Simulation summary

vacuum-separated HfO2 (001) slab containing 6 cation planes and constructed from the non-centrosymmetric orthorhombic structure (space group Pca2_1), c as the polar axis, (1×2) cell, adsorbates: 2 OH⁻ (positive face) and 2 H⁺ (negative face), defects per 52 Å² cell: 2 Al_Hf and 1 V_O, dopant site: outermost cation layer at the negative polar face
functional: r2SCAN on r2SCAN+rVV10 geometries
remark: not checked against measurements
Al solution energy referenced to α-Al2O3 and m-HfO2: -0.024 eV per Al